Calculated properties

cesium monosilicide in I41/acd, No. 142 by r2SCAN meta-GGA => electron band mass 0.72 m_e
Ni3Mo2O8(TeO3) in C2/m, No. 12 by r²SCAN+U => electron band mass 15.00 m_e
NaV(NH3)O3 in P63 by r2SCAN meta-GGA => electron band mass 29.00 m_e
Li4MnGeO6 in C2, No. 5 by r²SCAN+U => electron band mass 6.90 m_e
K3LaPu2S6 in C2/m, No. 12 by r²SCAN+rVV10 => electron band mass 11.00 m_e
molybdenum(VI) oxide in Cmcm, No. 63 by r²SCAN+rVV10 => electron band mass 0.28 m_e
NaMg2TcN4 in Pmn21 by r2SCAN meta-GGA => electron band mass 1.90 m_e
CaMnAl4SiO3(PO4)3(OH)5 in C2/m by r²SCAN+U => electron band mass 1.10 m_e
Na2TeI6 in R-3 by r²SCAN+rVV10 => electron band mass 2.00 m_e
Zn2(PO4)F in C2/c, No. 15 by r2SCAN meta-GGA => electron band mass 0.43 m_e
NaOsTeO6 in P312, No. 149 by r2SCAN meta-GGA => electron band mass 1.70 m_e
Na4P2Se6 in C2/m, No. 12 by r²SCAN+rVV10 => electron band mass 0.58 m_e